Simulation summary

With HSE06, we obtain for the (11-20) surface plane of AuAg$_2$In (P-3m1) (9.1 Å thick layer) a work function of 4.20 eV.
With MS-B86bl, we obtain for the (010) surface plane of plutonium (Fddd) (4.1 Å thick layer) a work function of 2.98 eV.
With PBEsol, we obtain for a (110)-oriented slab of NaBa$_2$RuO$_6$ (t ≈ 12 Å, outermost O atoms replaced with C) a work function of 4.77 eV.
Calculations on a (010) film of ScZrZn2 (about 14 Å thick ({110} on the underlying cubic axes)) with HSE06 yield a work function of 4.08 eV.
Calculations on the (0001) surface plane of Ga$_3$Bi (P6$_3$/mmc) (4.6 Å thick layer) with PBEsol (remark: doubtful) yield a work function of 4.38 eV.
With BEEF-vdW, we obtain for the (110) surface of TiMnRhGe (F-43m) (6.3 Å film) a work function of 4.58 eV.
With r2SCAN+rVV10, we obtain for the (110) surface plane of CaIr$_2$Sn$_2$ (P4/nmm) (4.4 Å thick layer) a work function of 3.90 eV.
Calculations on the (100) surface of ZrPd6Au2 (C2/m) (8.4 Å film) with PBEsol yield a work function of 4.90 eV.
With SG4, we obtain for the (110) surface plane of Ti$_4$NiZn (P4/mmm) (4.2 Å thick layer) a work function of 3.96 eV.
With LDA, we obtain for a (001) film of Ag4Cu (about 11 Å thick ({103} on the underlying tetragonal axes)) a work function of 4.61 eV.
With PBEsol, we obtain for the (10-10) surface plane of Hf$_2$Mn$_3$Fe (P6$_3$/mmc) (8.3 Å thick layer) a work function of 3.84 eV.
Calculations on the (001) surface of Ti4MoN4 (I4/m) (8.4 Å film) with HISS yield a work function of 2.93 eV.